DFT results

## gaseous PMe2(SiMe3), name: dimethyl(trimethylsilyl)phosphine
B2GP-PLYP-D3(BJ)//ωB97X-D3(BJ) results
remark: not checked against measurements
vertical IE: 7.97 eV
adiabatic IP: 7.21 eV

## β-gallium oxide (C2/m, no. 12), complex formed by Ga-site Al and an O self-interstitial (Al_Ga–Oᵢ), charge 0, at a 6-fold site of Ga and a 3-fold site of O, C1 symmetry, local vibrational mode: the only one, mainly a stretch of O-O
PBEsol at r2SCAN's lattice results
remark: its lab check passed, but had no case like this
harmonic frequency calculated in the 80-atom host supercell with one k-point: 985 cm^-1

## indium gallium oxide (amorphous, 1 In per 5 Ga), Ga atom (bonded to 5 O at 1.83 to 2.05 Å), quenched sample no. 7, free of defects
HSE06 on r2SCAN geometries results
remark: such values missed their lab check; a learned potential made the glass
⁷¹Ga quadrupole coupling C_Q (eQV_zz/h): 20.8 MHz

## CaTiO₃–CaHfO₃ perovskite superlattice with (001) orientation, layer thicknesses of 1 and 1 cation planes, stress-free P21 structure
r2SCAN+rVV10 results
remark: not checked against measurements
average Ca–ligand bond length: 2.452 Å
shortest bond distance involving calcium: 2.293 Å
effective number of neighbours coordinating calcium: 7
maximum displacement d_max of Ca from its ideal site: 0.34 Å
average Ti–ligand bond length: 1.956 Å
shortest bond distance involving titanium: 1.883 Å

## transition state of sulfur in-diffusion at the silicon-terminated NiSi₂(111) surface, 2.0 × 10¹⁴ S atoms/cm², between the preferred subsurface site in the top 2.58 Å and the preferred site 2.58–5.16 Å deep
rev-vdW-DF2 results
remark: a whole plane shifted sideways, so it may depend on the slab's size
largest host-lattice atomic displacement u_max: 0.99 Å
host strain energy E_strain: 3.95 eV

## Si2Cl6 adsorbed on Si-terminated C54-TiSi2(111) precovered with 5.1 I per nm², 1.36 nm² cell
rev-vdW-DF2 results
net QTAIM charge on the adsorbate: -0.04 e
adsorption-induced work function change: -0.07 eV
highest harmonic wavenumber of the adsorbate: 593 cm^-1

## α-alumina, complex formed by Al-site Y and Al-site Y (YAl–YAl), charge +1, spin 1/2, about C1 symmetry, nucleus: O with 2 Al at 1.87 to 1.95 Å and 2 Y at 2.13 to 2.24 Å, 2.23 Å from the atom with the most spin
r2SCAN on HSE06 geometries results
remark: in a test radical the isotropic part was over 25% off the all-electron value
isotropic hyperfine parameter a for ¹⁷O: -65.4 MHz
¹⁷O anisotropic HFCC A_aniso (A∥ = A_iso + 2A_aniso): -46.9 MHz

## non-centrosymmetric orthorhombic Pca21 Hf₀.₅Zr₀.₅O₂ with S on 1.56% of the anion positions, stress-free, one Hf₁₆Zr₁₆O₆₃S SQS, monodomain, 1 = long axis, 3 = polarization direction with fluorite as the nonpolar reference
r2SCAN+rVV10 results
clamped-ion contribution to the piezoelectric constant e33: 0.62 C/m2
piezoelectric tensor component e33, internal-displacement contribution: -2.19 C/m2
clamped-ion component C33 of the elastic tensor: 426 GPa